Computed values

According to HSE06 ΔSCF on r2SCAN geometries, Na substituting for Hf in baddeleyite-type hafnium oxide (charge -3, atom: Hf with 7 O at 1.97 to 2.32 Å, 3.2 Å from the defect) (remark: such values missed their lab check, which had only other elements; the frozen core may make Hf's shifts 10 to 20% too large) has a ΔBE(Hf 4f) vs. defect-free bulk of -0.93 eV. At the r2SCAN ΔSCF level, a Hf atom (bonded to 6 O at 1.99 to 2.28 Å; 3.2 Å into the monoclinic HfO2(010) from the electrode's outer plane) in a stack of monoclinic HfO2(010) between Pt(111) electrodes (remark: atoms' shifts narrowly missed their lab check; one small model of the interface; the shift's zero is unsure by a few tenths of an eV; the frozen core made Hf's shifts 21% too large in test molecules) shows a Hf 4f binding energy shift relative to the average in monoclinic HfO2(010) at 3 to 5.5 Å from the metal of -0.82 eV. According to HSE06 ΔSCF, a Hf atom (bonded to 6 O at 2.00 to 2.18 Å; 2.5 Å from the defect's centre; 1.6 Å into the monoclinic HfO2 from the interface) at an O vacancy (charge 0; 0.2 Å into the monoclinic HfO2 from the interface) in a stack of (001)-oriented monoclinic HfO2 on amorphous SiO2 (remark: atoms' shifts narrowly missed their lab check; one small model of the interface; the frozen core made Hf's shifts 21% too large in test molecules) has a shift in the hafnium 4f binding energy from its average in the interior of the monoclinic HfO2 in the structure without the defect of -0.05 eV. At the HSE06 ΔSCF level, a Hf atom (bonded to 5 O at 1.97 to 2.46 Å and 1 N at 2.05 Å; bonded to the added N; 0.9 Å into the amorphous HfO2 from the interface) at an O vacancy with added NH (charge +4; 1.3 Å into the amorphous In2O3 from the interface) in a stack of amorphous HfO2 on amorphous In2O3 (remark: atoms' shifts narrowly missed their lab check; one small model of the interface; includes a wider rearrangement of the stack; atoms move off their sites; the passivant doesn't stay bonded at the defect; the frozen core made Hf's shifts 21% too large in test molecules) shows a XPS binding-energy shift of Hf 4f from the same atom's defect-free value of 0.47 eV. At the PBEsol ΔSCF on r2SCAN geometries level, a Hf atom (bonded to 7 O at 2.09 to 2.23 Å and 1 N at 2.66 Å; 2.6 Å into the amorphous HfO2 from the electrode's outer plane) in a stack of amorphous HfO2 between TiN(001) electrodes with 5.2 more O per nm² (remark: atoms' shifts narrowly missed their lab check; one small model of the interface; the stack has a lower, rebuilt form; the shift's zero is unsure by a few tenths of an eV; the frozen core made Hf's shifts 21% too large in test molecules) shows a Hf 4f CLS vs. mean BE in a-HfO2 at 3–5.5 Å from the metal of -0.11 eV, a Hf 4f BE shift excluding final-state screening, referenced to the mean line of the amorphous HfO2 region 3 to 5.5 Å from the metal of 0.04 eV and a Hf 4f final-state shift vs. the mean BE in a-HfO2 at 3–5.5 Å from the metal of -0.15 eV. According to r2SCAN ΔSCF on HSE06+D3(BJ) geometries, a Hf atom (bonded to 6 O at 1.98 to 2.32 Å; 4.9 Å into the amorphous HfO2 from the interface) in a stack of amorphous HfO2 on monolayer WSe2 (remark: atoms' shifts narrowly missed their lab check; one small model of the interface; the frozen core made Hf's shifts 21% too large in test molecules) has a Hf 4f BE shift (reference: mean peak position inside the amorphous HfO2 film) of -0.33 eV. At the r2SCAN ΔSCF level, a vacant Hf site in HfZrO4 (HZO) (Pc, monoclinic) (polar orthorhombic phase, Hf and Zr in alternate (001) planes, charge -4, atom: Hf with 7 O at 2.05 to 2.23 Å, 3.5 Å from the defect) (remark: such values missed their lab check, which had only other elements; the frozen core may make Hf's shifts 10 to 20% too large) shows a ΔBE(Hf 4f) vs. defect-free bulk of -0.78 eV, an initial-state component of the hafnium 4f XPS chemical shift, referenced to the defect-free host of -0.77 eV and a final-state relaxation contribution to the Hf 4f BE shift from the perfect-lattice value of -0.01 eV. According to HSE06 ΔSCF, a Hf atom (bonded to 7 O at 2.04 to 2.23 Å; 3.4 Å into the amorphous HfO2 from the interface at the N face (000-1) of GaN) in a stack of HfO2 on GaN(0001) (remark: atoms' shifts narrowly missed their lab check; one small model of the interface; the frozen core made Hf's shifts 21% too large in test molecules) has a Hf 4f BE shift (reference: mean peak position inside the amorphous HfO2 film) of -0.42 eV. According to PBEsol ΔSCF on HSE06 geometries, a Hf atom (bonded to 5 O at 1.99 to 2.12 Å; 2.4 Å from the defect's centre; 0.4 Å into the amorphous HfO2 from the interface) at an O vacancy (charge 0; 1.9 Å into the amorphous Al2O3 from the interface) in a stack of amorphous HfO2 on amorphous Al2O3 (remark: atoms' shifts narrowly missed their lab check; one small model of the interface; the frozen core made Hf's shifts 21% too large in test molecules) has a ΔE_B(Hf 4f) referenced to the average line position inside the a-HfO2 layer without the defect of -0.20 eV, a Hf 4f ΔBE (initial-state part, ref. mean BE inside a-HfO2 without the defect) of -0.17 eV and a final-state contribution to the Hf 4f core-level shift relative to the mean line inside defect-free amorphous HfO2 of -0.03 eV. According to r2SCAN ΔSCF on HSE06+D3(BJ) geometries, a Hf atom (bonded to 6 O at 2.05 to 2.23 Å; 2.4 Å from the defect's centre; 5.5 Å into the amorphous HfO2 from the interface) at an O vacancy (charge +2; 6.1 Å into the amorphous HfO2 from the interface) in a stack of a-HfO2 on monolayer MoS2 (remark: atoms' shifts narrowly missed their lab check; one small model of the interface; includes a wider rearrangement of the stack; the frozen core made Hf's shifts 21% too large in test molecules) has a XPS binding-energy shift of Hf 4f from the same atom's defect-free value of 0.75 eV. According to PBEsol ΔSCF on r2SCAN geometries, a defect pair of an interstitial H atom and Hf substituting for Si in α-quartz silica (charge +1, atom: Hf with 4 O at 1.90 to 2.09 Å, part of the defect) (remark: such values missed their lab check, which had only other elements; the frozen core may make Hf's shifts 10 to 20% too large) has a Hf 4f XPS chemical shift vs. Hf on the Si site (q = 0) of 1.60 eV. At the r2SCAN ΔSCF on HSE06 geometries level, a Hf atom (bonded to 7 O at 1.93 to 2.26 Å; 2.7 Å from the defect's centre; 1.3 Å into the orthorhombic Hf0.5Zr0.5O2 from the interface) at interstitial H (charge +1; 4.0 Å into the orthorhombic Hf0.5Zr0.5O2 from the interface) in a stack of (100)-oriented orthorhombic Hf0.5Zr0.5O2 on amorphous SiO2 (remark: atoms' shifts narrowly missed their lab check; one small model of the interface; the alloy is an ordered stand-in; the frozen core made Hf's shifts 21% too large in test molecules) shows a XPS binding-energy shift of Hf 4f from the same atom's defect-free value of 0.24 eV.